Calculated properties

Formula & Space group & System & Theory & Remark & Result \\
\hline
Pt_i in amorphous ZrB$_2$ & - & largest interstitial voids as initial sites, relaxed, arithmetic mean over sites & r2SCAN & this method missed its lab check; a learned potential made the glass; single hops understate the barrier to diffusion & smallest single-jump activation barrier 2.19 eV; saddle-point energy of the lowest-barrier hop relative to bulk Pt 1.31 eV \\
bixbyite In$_2$O$_3$ & No. 206 & complex formed by Mg replacing In and Ti replacing In, charge +1, spin 1/2, on the In site with 6 O at a mean 2.18 Å and the In site with 6 O at a mean 2.19 Å, about C1 symmetry, nucleus: O with 1 Ti at 1.93 Å and 3 In at 2.32 to 2.48 Å, 2.25 Å from the atom with the most spin & HSE06 & a lower, rearranged state exists & ¹⁷O isotropic hyperfine coupling constant -49.9 MHz; ¹⁷O anisotropic HFCC A$_{aniso}$ (A∥ = A$_{iso}$ + 2A_aniso) -49.5 MHz; electric quadrupole interaction constant eQV_zz/h of O-17 -3.92 MHz; nuclear quadrupole coupling asymmetry η 0.04; net unpaired spin inside the atomic Voronoi polyhedron 0.303 electrons; s contribution to the site's PAW-sphere spin magnetisation 0.008 electrons \\
CdBr$_2$ bilayer with antiparallel layers shifting laterally from AbC AcB to AbC BaC stacking order & - & bottom-up stacking notation, uppercase anions & LDA & not checked against measurements; the LDA lacks long-range dispersion & layer-layer binding energy 7.56 meV/Å^2 \\
α-cristobalite SiO$_2$(101) with 4.9 ≡Si-OH per nm² (one OH per surface Si bearing it) & - & etch step (*CH2)(*O)2SiF + HF(g) + NH3(g) → (*O)2SiF2 + *CH3 + NH3(g) (HF breaking the Si-C back bond, with NH3 as the proton's relay; CH2 in place of one of the site's O neighbours), simulation cell with a 1.63 nm² cross-section parallel to the surface & transition-state theory on ωB97M-V//r²SCAN+rVV10 with a CCSD(T) cluster correction & r2SCAN+rVV10 missed its lab check on barriers & log10(k/s⁻¹) from the adsorbed state at 25 °C -26.9; log10(k/s⁻¹) from the adsorbed state at 250 °C -10.1; log10(k/s⁻¹) from the adsorbed state at 600 °C -1.2 \\
unpassivated clean InN(10-10) surface & - & reaction SiH2Cl2(g) → SiH2Cl* + Cl* (dissociative adsorption; SiH2Cl goes to the N atom and Cl to the In atom) at two bonded surface atoms (bare In and bare N), cell cross-section 1.61 nm² parallel to the surface & HSE06-D3(BJ)//r²SCAN+rVV10 & not checked against measurements & product energy referenced to the separated reactants -3.46 eV \\
zinc-blende AsGa & No. 216 & complex formed by Si replacing As and Te replacing As, charge 0, Cs symmetry, atom: the defect's Si, with 4 Ga as neighbours & r2SCAN & - & on-site force constant along the stiffest axis (all other atoms fixed) 13.9 eV/Å²; on-site force constant along the intermediate principal axis (all other atoms fixed) 13.3 eV/Å²; on-site force constant along the softest direction (all other atoms fixed) 12.4 eV/Å² \\
rhombohedral Bi$_2$Se$_3$ & No. 166 & Zn replacing Bi, atoms exchanged with reservoirs of the pure elements & rev-vdW-DF2 with HSE06 band edges & not checked against measurements & formation energy (E$_F$ = E$_g$/2) 0.25 eV; stable charge state q at midgap E$_F$ -1 e \\
amorphous In-Ga-Zn oxide (In:Ga:Zn = 1:4:1) & - & Ga atom (bonded to 5 O; 3.30 Å from the defect) at an O vacancy (charge +2; the missing O was bonded to 1 In and 2 Ga; nearest metals Ga at 2.6 Å, In at 2.6 Å, Ga at 2.8 Å, Ga at 3.0 Å and Ga at 3.2 Å) & LAK on r²SCAN geometries & such values missed their lab check; a learned potential made the glass & ⁷¹Ga quadrupole coupling C_Q (eQV_zz/h) 3.5 MHz \\